{"compound": "fluorinated wurtzite ZnO(10-10) with 11.9 F/nm²", "system": "ligand transfer F* + In(CH3)3 → CH3* + InF(CH3)2, which hands CH3 to a top Zn atom (originally bonded to 4 F and 1 O), A = 1.34 nm² per surface cell", "method": "HSE06-D3(BJ)//r2SCAN+rVV10", "remark": "r2SCAN+rVV10 missed its lab check on barriers; a higher saddle may lie on the way; a more strongly bound state lies off this path; the barrier may be largely the molecule's release from another site; the surface is metastable, as it has a lower form", "overall activation barrier including product desorption (maximum energy increase from any state to a subsequent one) [eV]": 1.55}
{"compound": "monoclinic HfO2", "space_group": "P21/c", "system": "Mg on Hf's site next to S on O's site, in its lowest form at each charge", "method": "HSE", "remark": "its two charges lie on unlike sites or axes; not checked against measurements", "(0/2−) charge transition level above the VBM [eV]": 2.62, "pressure coefficient of the (0/-2) charge transition level with respect to the valence band edge [meV/GPa]": -1, "pressure coefficient of the (0/-2) transition level relative to the conduction band, as depth below the CBM [meV/GPa]": 2}
{"compound": "a shorted capacitor of polar (Pca21) Hf0.5Zr0.5O2 (001) between V(110) electrodes", "system": "8 cation planes thick, ordered alloy, bcc V strained to fit the film, abrupt single-domain model, polarization counted from cubic fluorite, polarized from bottom to top, with one O moved from the film's outermost layer into the electrode at the bottom interface, one per 79 Å², neutral cell, planes counted from the interface that the polarization points away from", "method": "r2SCAN+rVV10", "remark": "not checked against measurements", "mean Bader charge per cation in cation plane 1 [e]": 2.28, "mean Bader charge per cation in cation plane 2 [e]": 2.67, "mean Bader charge per cation in cation plane 3 [e]": 2.67, "mean Bader charge per cation in cation plane 4 [e]": 2.67, "mean Bader charge per cation in cation plane 5 [e]": 2.67, "mean Bader charge per cation in cation plane 6 [e]": 2.67}
{"compound": "the aqueous cleavage of the Si-Si bond of Si(OSiH3)(SiH3)(OH)-SiH3 (a cluster model of silicon with oxygen) by F⁻", "system": "3 further explicit waters, etchant at 1 mol/L, associative path", "method": "r2SCAN-D4/SMD//B3LYP-D4", "remark": "this method missed its lab check", "Gibbs free energy of activation ΔG‡ at 25 °C for the greatest climb from the reactants or any previously reached minimum [kJ mol⁻¹]": 45.0, "log10 of the reaction rate per bond in 1/s from the Eyring equation at 25 °C with 1 M etchant": 4.9}
{"compound": "Sr:ZrO2, tetragonal P42/nmc, 3.12% cation-site substitution with 1.56% compensating and 1.56% additional uncompensated O-site vacancies", "system": "zero external stress, random alloy modelled by one Zr31SrO62 SQS", "method": "GGA-PBEsol", "remark": "not checked against measurements", "direction-averaged optical permittivity": 5.72}
{"compound": "zircon (ZrSiO4)", "system": "P–P complex (P_Si–P_Si), q = 0, point group Cs", "method": "RPBE at r2SCAN's lattice", "remark": "the structure may be metastable in r2SCAN", "⟨d(P–O)⟩ (4 neighbors, defect P with the smaller minimum P–O distance) [Å]": 1.552, "avg. P–O separation (3 O neighbours, P of the defect more distant from its closest O) [Å]": 1.592}
{"compound": "fluorinated anatase TiO2(101), with 5.2 terminal F and 5.2 bridging F per nm²", "system": "C atom (bonded to 3 H and C; C-C 1.49 Å) of intact adsorbed acetylacetone (enol), coverage 0.86 per nm²", "method": "HSE06 ΔSCF on r2SCAN+rVV10 geometries", "remark": "its lab check passed, but had no case like this; a bond of the surface opens", "C 1s binding energy (referenced to the vacuum level of the adsorbate-free surface, calibrated to one measured line) [eV]": 291.71}
{"compound": "2×2 adatom structure of clean Si(111)", "system": "reaction Si2Cl6(g) → Si2Cl5* + Cl* (dissociative adsorption; Si2Cl5 goes to the Si rest atom and Cl to the Si adatom) at an adatom and the nearest rest atom (bare Si and bare Si), lateral cell area of 1.54 nm²", "method": "RPBE//r2SCAN+rVV10", "remark": "not checked against measurements", "binding energy before reaction (negative if bound) [eV]": 0.24, "reaction energy ΔE, separated reactants → product [eV]": -1.08}
{"compound": "TiSi", "space_group": "Pnma, #62", "system": "La at the Ti position (La_Ti), chemical-potential range limited by precipitation of the pure elements or by vacancies forming spontaneously, without other compounds as competing phases", "method": "RPBE on r2SCAN geometries", "remark": "not checked against measurements", "solution energy of La under Ti-rich conditions, relative to bulk La [eV]": 2.91, "solution energy of La under Si-rich conditions, relative to bulk La [eV]": 1.43}
{"compound": "ordered AlSb0.75As0.25", "space_group": "P-43m, #215", "system": "W at the Al position (W_Al), ordered phase of the alloy", "method": "DD-RSH-CAM", "max. stable charge state q [e]": 1}
{"compound": "the reaction TaI5* → TaI4* + I* on Al-terminated Al3Ta(110) precovered with 3.6 CH3CH(CH2)CH3 per nm²", "system": "1.4 nm² cell", "method": "harmonic transition-state theory on r2SCAN+rVV10//rev-vdW-DF2", "remark": "the same calculation in rev-vdW-DF2 missed its lab check on clean surfaces' barriers; the layer rearranges into a higher form than its reference, and a lower one may exist; may be too fast, as any rise to the separated fragments isn't counted", "base-10 logarithm of the forward reaction rate constant in s⁻¹ at 200 °C": 12.9, "base-10 logarithm of the forward reaction rate constant in s⁻¹ at 300 °C": 12.9, "base-10 logarithm of the forward reaction rate constant in s⁻¹ at 400 °C": 12.8}
{"compound": "β-ZrF4 (100) facet", "system": "reaction Zr(acnac)2* + 2 F* → Zr vacancy + ZrF2(acnac)2(g) (acnac = 4-iminopent-2-en-2-olate) at a top Zr atom (originally bonded to 6 F), A = 1.54 nm² per surface cell", "method": "ωB97M-V//r2SCAN+rVV10", "remark": "not checked against measurements; a state may be metastable; crowded by its periodic images", "etch product desorption energy [eV]": 4.16}
{"compound": "a-Al2SiO5", "system": "reaction Al-O + NH3 → Al-NH2 + H-O of one molecule with one Al-O bond, after reaction at a representative 1.8 Å Al–O bond, attacked Al with 4 O neighbours, leaving O with 1 Si and 2 Al at 92°, 138° to the bond", "method": "r2SCAN+rVV10", "remark": "a learned potential made the glass; other bonds change too", "distance between the attacked Al and the leaving O [Å]": 2.48, "Al–N distance (attacked atom to the molecule's N) [Å]": 1.91, "d(N_molecule–H_transferred) [Å]": 3.38, "O···H distance (leaving atom to transferred atom) [Å]": 0.99}
{"compound": "AlN", "system": "H–Be complex (H_i–Be_Al), total spin moment of 1 μB in the -1 charge state and 0 μB in the -2 charge state", "method": "HISS", "remark": "one charge is never the lowest (negative U); the pair isn't bound at some charges; from an extrapolated curve; such barriers missed their lab check, and real ones can be far lower", "ΔEb for hole capture, q = -2 (classical, from potential energy curves along the configuration coordinate) [eV]": 1.38}
{"compound": "InGaZnO4 (R3m) doped with tantalum to 4.9×10²⁰ atoms/cm³ (4% of the gallium sites)", "system": "ordered uncharged dopants in a crystal with separate gallium and zinc layers, r2SCAN-optimized lattice of the undoped material, spin-orbit effects ignored", "method": "r²SCAN", "remark": "not checked against measurements", "dopant scattering strength for electrons 0.80 eV from the band edge at scattering vector 0.50 Å⁻¹, as rms matrix element times cell volume [eV Å³]": 25}
{"compound": "amorphous ternary oxide containing gallium and zinc in a mole ratio of 5 to 1", "system": "Ga atom (bonded to 5 O; 3.44 Å from the defect) at interstitial H (charge +1; as a hydroxyl; nearest metals Ga at 2.5 Å, Ga at 2.6 Å, Ga at 3.1 Å, Ga at 3.4 Å and Ga at 3.5 Å)", "method": "r²SCAN", "remark": "not checked against measurements; a learned potential made the glass; without the cell's charged background, about 0.2 eV higher per unit of positive charge; with the core hole its sign may differ", "initial-state contribution to the Ga 1s binding energy shift from the average over Ga atoms in the defect-free film [eV]": -0.03, "Ga 1s binding energy shift in the initial-state approximation, relative to the same atom without the defect [eV]": 0.11}
{"compound": "one P atom on free-standing monolayer 1H-WS2 with a double S vacancy spanning both faces at minimum separation", "method": "transition-state theory on r2SCAN+rVV10", "remark": "not checked against measurements; bonds of the sheet break open; only between two bound sites, not for getting free; leaving the opening costs more; rough, by a factor of ten or more; no tunnelling", "decimal logarithm of the 25 °C crossing rate in s⁻¹ over the through-sheet barrier from the as-landed state": -28.2, "decadic log of the Arrhenius prefactor (s⁻¹) for penetration from where it lands at 25 °C": 12.7, "decimal logarithm of the 400 °C crossing rate in s⁻¹ over the through-sheet barrier from the as-landed state": -5.4, "decadic log of the Arrhenius prefactor (s⁻¹) for penetration from where it lands at 400 °C": 12.8}
{"compound": "CH2OH adsorbed on Ru(0001) precovered with 9.8 CO per nm²", "system": "1.02 nm² cell", "method": "RPBE//rev-vdW-DF2", "remark": "the same calculation in rev-vdW-DF2 missed its lab check on clean surfaces", "E_form (ref. CH4(g), H2O(g), H2(g)) [eV]": 2.19, "change in adsorption energy relative to the clean surface (positive = weaker binding) [eV]": 0.49}
{"compound": "the reaction 13/5 Ti5Si3(s) + SiHCl3(g) → 11/5 Ti5Si4(s) + 3/2 TiCl2(s) + 1/2 TiH2(s)", "method": "r2SCAN+rVV10//rev-vdW-DF2", "remark": "not checked against measurements", "ΔE_rxn (electronic) [eV]": -3.56, "free energy change of the reaction at 200 °C, 1 bar of each gas [eV]": -2.35, "free energy change of the reaction at 300 °C, 1 bar of each gas [eV]": -2.11, "free energy change of the reaction at 400 °C, 1 bar of each gas [eV]": -1.88}
{"compound": "amorphous SiO2 surface carrying 4.1 × 10¹⁴ OH/cm²", "system": "band of the O-H stretch of OH bonded to Hf (the lower in wavenumber of 2 such; one mode per cell) at the reacting site before the step O-H* + O-Hf(OH)3* → (O)2Hf(OH)2* + H2O (earlier: HfCl4 binds at O-H and loses Cl as HCl, then H2O replaces the grafted group's Cl with OH, releasing HCl (three times)), A_cell = 1.5 nm²", "method": "GGA-PBEsol", "remark": "one small patch, and a learned potential made the glass", "mean bond length ⟨r⟩ of the stretching bonds [Å]": 0.971}
{"compound": "beta-Ga2O3", "system": "vacancy–Ti complex (V_Ga–Ti_Ga), charge +1, spin 1/2, on the Ga site with 4 O at a mean 1.84 Å and the Ga site with 4 O at a mean 1.84 Å, about C2 symmetry, nucleus: Ga with 6 O at 1.92 to 2.10 Å, 1.99 Å from the atom with the most spin, mean of 4 alike", "method": "DD-PBE0 on HSE06 geometries", "remark": "the ground state is unsure; may be spin-contaminated", "CQ(⁶⁹Ga) [MHz]": 12.2, "∫(ρ↑ − ρ↓) dV over the atom's Voronoi cell [electrons]": -0.006}
{"compound": "NiSi", "space_group": "Pnma, #62", "system": "I at a vacancy trap on the Si sublattice, 6 Ni and 3 Si around the iodine atom", "method": "PBEsol on rescaled r2SCAN geometries", "remark": "not checked against measurements; the lowest interstitial has a host atom off its site, which may take a high barrier to reach; the small cell strains the interstitial, raising its energy", "interstitial I–vacancy binding energy without zero-point correction (positive = attractive) [eV]": 4.58, "I–vacancy binding energy (relative to interstitial I, positive for attraction, with r2SCAN ZPE correction) [eV]": 4.58}
{"compound": "wurtzite-type ZnO substituted with lithium on 4.17% of the cation sites and compensating oxygen vacancies on 2.08% of the oxygen sites", "system": "zero stress, one Zn46Li2O47 special quasirandom structure (SQS), single-domain", "method": "DFT-LDA", "remark": "not checked against measurements", "piezoelectric coefficient e33 [C m⁻²]": 1.27, "piezoelectric coefficient e31 [C m⁻²]": -0.67, "piezoelectric coefficient e15 [C m⁻²]": -0.51, "e31,f [C m⁻²]": -1.33}
{"compound": "an O vacancy with added 2 H near the interface of Al2O3 on GaN(0001)", "system": "2.7 Å into the amorphous Al2O3 from interface 1, the Ga face, (0001), of GaN against Al2O3", "method": "HSE", "remark": "one site in one model; the passivant doesn't stay bonded at the defect; the defect moves or rebonds away from this site; this method missed its lab check", "isotropic part of the 69Ga hyperfine tensor at the atom with the largest spin, charge state +3 [MHz]": 1742.1}